First-principles data

| Crystal | Symmetry | Case | Method | Remark | ²⁵Mg isotropic hyperfine coupling constant [MHz] | Magnesium-25 anisotropic HFCC b defined by A∥ = a_iso + 2b [MHz] |
|---|---|---|---|---|---|---|
| magnesium oxide | - | Va_O, charge +1, spin 1/2, about Oh symmetry, nucleus: Mg with 5 O at 2.01 to 2.09 Å, with the most spin, mean of 6 alike | DD-PBE0 on HSE06 geometries | the isotropic part lacks core polarization | -10.1 | -1.36 |
| alpha-quartz silica | P3221, no. 154 | (Mg_Si–H_i) defect complex, charge 0, spin 1/2, about C1 symmetry, nucleus: Mg with 4 O at 1.80 to 1.99 Å, part of the defect, 1.89 Å from the atom with the most spin | PBEsol on HSE06 geometries | the isotropic part lacks core polarization | 3.44 | 0.17 |
| bixbyite indium oxide | - | Mg_In, charge +1, spin 1, on the In site with 6 O at a mean 2.19 Å, about C1 symmetry, nucleus: Mg with 6 O at 2.06 to 2.20 Å, part of the defect, 2.2 Å from the atom with the most spin | HSE06 | a lower, rearranged state exists; the isotropic part lacks core polarization | 3.25 | 0.10 |
| beta-Si3N4 | P63/m | Mg on Si's site next to a vacancy of N, charge -2, spin 1/2, on the N site with 3 Si at a mean 1.73 Å, about Cs symmetry, nucleus: Mg with 3 N at 1.99 to 2.00 Å, part of the defect, 2.72 Å from the atom with the most spin | DD-PBE0 on HSE06 geometries | the isotropic part lacks core polarization | 1.70 | -1.09 |
| monoclinic hafnium oxide | P21/c, no. 14 | (Mg_Hf–Va_O) defect complex, charge -1, spin 1/2, on the O site with 3 Hf at a mean 2.08 Å, about C1 symmetry, nucleus: Mg with 6 O at 2.03 to 2.33 Å, part of the defect, 4.15 Å from the atom with the most spin | r2SCAN on HSE06 geometries | the isotropic part lacks core polarization | -3.22 | -0.43 |
| zinc oxide | - | (Mg_Zn–Va_Zn) defect complex, charge -1, spin 1/2, about Cs symmetry, nucleus: Mg with 4 O at 1.88 to 1.98 Å, part of the defect, 3.36 Å from the atom with the most spin | DD-PBE0 on HSE06 geometries | the isotropic part lacks core polarization | 0.09 | -0.09 |
| carbon | Fd-3m, no. 227 | Mg_C, charge +1, spin 3/2, about Td symmetry, nucleus: Mg with 12 C at 1.87 to 2.56 Å, part of the defect, 1.87 Å from the atom with the most spin | PBEsol on HSE06 geometries | the isotropic part lacks core polarization | 4.88 | 0.00 |